Calculated properties

Crystal & Space group & System & Functional & Remark & Result & experiment \\
\hline
Pb$_2$SnS$_3$ & Amm2 & ε_[001] = -0.5%, uniaxial & r2SCAN+rVV10 & doubtful & directionally averaged hole effective mass (harmonic mean) 0.253 m0 & - \\
selenium trioxide (SeO$_3$) & Cmcm & - & HSE06+D3 & - & calculated bandgap energy 4.3 eV & - \\
CrIr5As & P4/mmm & - & PBEsol & - & volume 15 A^3/atom & - \\
BaNb$_5$O$_8$ & P4/m & (001) biaxial strain, ε = +0.75% & HSE06 & - & volume 13 A^3/atom & - \\
Cd$_2$Zn$_5$Te$_7$ & R3m & (0001) biaxial strain, ε = +0.5% & HSE06 & - & calculated bandgap energy 1.8 eV & - \\
MnPd & P4/mmm & at 12 GPa & rVV10 & not the ground state; doubtful: the average over energy may be far from the value at the Fermi level itself, and can even change the other way & density of electronic states g(E) within roughly 0.2 eV on either side of the Fermi level 0.579 states/eV per atom & - \\
SbInO3 & Pnma & - & r2SCAN & - & volume 13 A^3/atom & - \\
ordered Mg$_{0.25}$Cd$_{0.25}$Zn$_{0.25}$Hg$_{0.25}$S & Pmm2 & at the lattice parameters of MgCdZnHgSe$_4$ & PET-OMAD-S (machine-learned potential) & - & bulk elastic modulus 32 GPa & - \\
Cr3AlN2 & P63/mmc & on the lattice of Ti3AlN2 & r2SCAN & - & transverse sound velocity v$_t$ of the polycrystalline aggregate 4.591 km/s; Debye temperature from elastic constants 652.9 K & - \\
Mo2CrN & P63/mmc & - & PET-OMat-S (machine-learned potential) & - & ΔH$_f$ 0.1 eV/atom & - \\
Ti$_3$RuCoCu & I4/mmm & - & PBEsol & - & volume 14 A^3/atom & - \\
Ca$_3$RhCu & P2$_1$/m & - & AM05 & doubtful & density of electronic states g(E) within roughly 0.2 eV on either side of the Fermi level 0.361 states/eV per atom & - \\
scheelite-type barium tungstate & - & (001) biaxial strain, ε = -0.75% & r2SCAN & - & length of lattice vector a 5.611 Å; cell length c 12.76 Å; density ρ 6.368 g/cm³; average nearest-neighbor distance 1.952 Å; minimum first-shell distance around W 1.793 Å; distance from tungsten to the furthest atom in its first coordination sphere 1.793 Å & unstrained BaWO4 (tetragonal, I41/a): a = 5.614, c = 12.715 Å, density 6.4 g/cm³ \\
TiAgCu$_2$ & Pmm2 & at the lattice parameters of CoAgCu$_2$ & LDA & - & calculated bandgap energy 0.0 eV & - \\
CuAg$_3$Hg$_2$Si$_2$S$_8$ & P1 & at 0.5 GPa & HSE06 & - & calculated bandgap energy 1.7 eV & - \\
ordered Cs$_{0.5}$Rb$_{1.5}$CuSn & Pm & +1% equibiaxial strain in (010), other strain components zero & r2SCAN & - & density of electronic states g(E) within roughly 0.2 eV on either side of the Fermi level 0.682 states/eV per atom; strain energy E$_s$ 0.601 meV per atom; average of the two in-plane principal stresses (tension taken as positive) 0.306 GPa & - \\